| Formula | System | Theory | Remark | Result |
|---|---|---|---|---|
| cubic PbSe(100)/trigonal HfS$_2$(0001) interface | - | r2SCAN+rVV10 | - | separation work 0.35 J/m2; shortest interfacial contact distance 3.39 Å; interfacial dipole -0.57 eV |
| BaHf0.25Ti0.75O3/BaSnO3 on PbZr0.5Hf0.5O3(001) | - | a dielectric-dependent hybrid+SOC | - | VBM of the first layer relative to the second layer 0.656 eV; calculated energy gap of the first layer 3.301 eV; calculated energy gap of the second layer 3.079 eV |
| La$_2$Ni$_3$ on GaN(000$\bar{1}$) | - | r2SCAN with HSE06 band edges | this method failed its lab check | Schottky barrier Φ$_n$ 0.78 eV; Schottky barrier Φ$_p$ 2.37 eV |
| VNi2Ga on SiGe(001) | - | r2SCAN with HSE06 band edges | this method failed its lab check | Schottky barrier Φ$_n$ 0.61 eV; Schottky barrier Φ$_p$ 0.42 eV |
| interface between Ir(001) and BaO-terminated BaTiO$_3$(001) | - | r2SCAN+rVV10 with HSE06 band edges | the interface didn't stay intact | Schottky barrier Φ$_n$ 1.56 eV |
| rhombohedral LaAlO$_3$(0001)/antifluorite Li$_2$O(111) heterojunction | - | r2SCAN+rVV10 with HSE06 band edges | - | VBM of the film relative to the substrate -1.70 eV; CBM of the film relative to the substrate -3.12 eV |
| Ni3Si on InAlAs2(110) | - | r2SCAN | - | γ$_{int}$ 1.07 J/m2 |
| Fd-3m TiW(110) [bcc (110)] on F-43m CuBr(110) | - | r2SCAN+rVV10 | this method failed a lab check: work of separation | separation work 2.42 J/m2 |
| WC-type MoP(10$\bar{1}$1)/wurtz-stannite Cu$_2$CdSiSe$_4$(110) interface | - | r2SCAN+rVV10 | - | shortest interfacial contact distance 2.33 Å; interfacial dipole 0.06 eV |
| tetragonal SrMoO$_4$(001)/tetragonal BaWO$_4$(001) interface | - | r2SCAN+rVV10 | - | separation work 1.27 J/m2; shortest interfacial contact distance 2.56 Å; interfacial dipole 0.35 eV |
| P4/nmm WO3(001) on Fd-3m C(100) | - | r2SCAN+rVV10 | - | shortest interfacial contact distance 1.26 Å |
| Ge in place of Si at the interface of TaSi2(10-10) on Si(001) | 1.12×10¹⁴ per cm² | r2SCAN | an idealized interface; this method failed its lab check | change in electron barrier height upon doping -0.01 eV |